Computed values

Heusler MnNi2Sb in Fm-3m, no. 225, (110) facet, 6.3 Å film by LDA (remark: doubtful: it includes the strain energy of another functional's geometry) → specific surface energy 1.46 J m-2
Al2GaPAs2 in Imm2, no. 44, (100) facet, 5.9 Å film by PBE (remark: doubtful: it includes the strain energy of another functional's geometry) → specific surface energy 0.75 J m-2